First-principles data

## ScTi$_3$Ru$_4$ (Pmmm)
r²SCAN results
remark: metallic, and in good metals electrons carry most of the heat
Pugh's ratio B/G: 2.00
compressional wave velocity: 6.47 km/s
transverse speed of sound: 3.55 km/s
v$_m$: 3.95 km/s
θ$_{Debye}$: 479 K
lower limit of lattice thermal conductivity: 1.2 W m-1 K-1

## CrSn$_2$ (Fddd)
r²SCAN results
remark: metallic, and in good metals electrons carry most of the heat
Pugh's ratio B/G: 1.79
compressional wave velocity: 3.64 km/s
transverse speed of sound: 2.06 km/s
v$_m$: 2.29 km/s
θ$_{Debye}$: 245 K
lower limit of lattice thermal conductivity: 0.56 W m-1 K-1

## CaV(AsO4)2 (C2/m)
r2SCAN+U results
Pugh's ratio B/G: 1.44
compressional wave velocity: 5.81 km/s
transverse speed of sound: 3.49 km/s
v$_m$: 3.86 km/s
θ$_{Debye}$: 491 K
lower limit of lattice thermal conductivity: 1.3 W m-1 K-1

## MoPt$_9$Al$_2$ (P4/mmm)
r²SCAN results
remark: metallic, and in good metals electrons carry most of the heat
Pugh's ratio B/G: 2.61
compressional wave velocity: 4.66 km/s
transverse speed of sound: 2.35 km/s
v$_m$: 2.63 km/s
θ$_{Debye}$: 318 K
lower limit of lattice thermal conductivity: 0.86 W m-1 K-1

## BaB2C2 (P4/mbm)
r²SCAN results
Pugh's ratio B/G: 1.50
compressional wave velocity: 7.24 km/s
transverse speed of sound: 4.30 km/s
v$_m$: 4.76 km/s
θ$_{Debye}$: 598 K
lower limit of lattice thermal conductivity: 1.6 W m-1 K-1

## Zn$_2$O(SO$_4$) (C2/m)
r²SCAN results
Pugh's ratio B/G: 2.24
compressional wave velocity: 4.97 km/s
transverse speed of sound: 2.63 km/s
v$_m$: 2.94 km/s
θ$_{Debye}$: 378 K
lower limit of lattice thermal conductivity: 1.1 W m-1 K-1

## SrRh$_2$GeAs (I4mm)
r²SCAN results
remark: metallic, and in good metals electrons carry most of the heat
Pugh's ratio B/G: 1.71
compressional wave velocity: 4.23 km/s
transverse speed of sound: 2.42 km/s
v$_m$: 2.69 km/s
θ$_{Debye}$: 299 K
lower limit of lattice thermal conductivity: 0.70 W m-1 K-1

## Hf$_3$Ti$_4$TaN$_8$ (R$\bar{3}$m)
r²SCAN results
remark: metallic, and in good metals electrons carry most of the heat
Pugh's ratio B/G: 1.58
compressional wave velocity: 7.20 km/s
transverse speed of sound: 4.22 km/s
v$_m$: 4.67 km/s
θ$_{Debye}$: 636 K
lower limit of lattice thermal conductivity: 1.8 W m-1 K-1

## Y$_6$P$_3$TeS$_2$ (C2/m)
r²SCAN results
remark: metallic, and in good metals electrons carry most of the heat
Pugh's ratio B/G: 1.51
compressional wave velocity: 5.75 km/s
transverse speed of sound: 3.41 km/s
v$_m$: 3.78 km/s
θ$_{Debye}$: 393 K
lower limit of lattice thermal conductivity: 0.85 W m-1 K-1

## Zr$_2$V$_4$Zn$_3$N$_3$ (C2/c)
r²SCAN results
remark: metallic, and in good metals electrons carry most of the heat
Pugh's ratio B/G: 1.50
compressional wave velocity: 6.99 km/s
transverse speed of sound: 4.15 km/s
v$_m$: 4.60 km/s
θ$_{Debye}$: 590 K
lower limit of lattice thermal conductivity: 1.6 W m-1 K-1

## Mn$_6$NiPdN$_2$ (P4/mmm)
r²SCAN results
remark: metallic, and in good metals electrons carry most of the heat
Pugh's ratio B/G: 1.70
compressional wave velocity: 5.84 km/s
transverse speed of sound: 3.35 km/s
v$_m$: 3.72 km/s
θ$_{Debye}$: 482 K
lower limit of lattice thermal conductivity: 1.3 W m-1 K-1

## Y$_4$MgAl$_3$ (P4/mmm)
r²SCAN results
remark: metallic, and in good metals electrons carry most of the heat
Pugh's ratio B/G: 1.52
compressional wave velocity: 5.38 km/s
transverse speed of sound: 3.18 km/s
v$_m$: 3.52 km/s
θ$_{Debye}$: 363 K
lower limit of lattice thermal conductivity: 0.78 W m-1 K-1